First-principles data

Task: estimate the MGGAC result for Hf2S3Se (space group P21/m).
Answer: computed Eg^dir 1.484 eV

Q: What does HSE give for V_Ge (q = 0) in Ge2RhSiSr (space group #107) (cell size N_atoms = 25)?
A: The DOS within ~0.4 eV of EF is 0.348 states/eV per atom.